[r²SCAN] an extra Na atom in amorphous Al3O3N, charge +1, mean over cells' lowest sites (remark: a learned potential made the glass): net Bader charge of Na = 0.85 e, net magnetic moment (spin) = 0 μB
[r2SCAN+rVV10] one Na atom on free-standing monolayer 1H-WS2 with O in place of one S of the upper face, where it lands from below: net Bader charge of Na = 0.91 e, nearest-neighbour Na–S distance = 2.75 Å
[r2SCAN+rVV10] Na adatom on a free-standing 1H-MoS2 monolayer with a V_S2 column vacancy (top and bottom S of the same column missing), where it lands: net Bader charge of Na = 0.89 e, site-projected moment of Na (Hirshfeld scheme) = 0.00 μB, net magnetic moment (spin) = 1 μB, nearest-neighbour Na–Mo distance = 3.30 Å
[r²SCAN] interstitial Na in organosilicate glass (SiCOH), CH3/Si = 1/3, charge +1, mean over cells (remark: the glass is a bond-switching model): atoms-in-molecules charge of Na in the pre-migration state = 0.92 e, M_tot (initial state of migration) = 0 μB, nearest-neighbour distance of Na in the initial state of migration = 2.33 Å, distortion energy of the amorphous matrix in the initial state of migration = 0.35 eV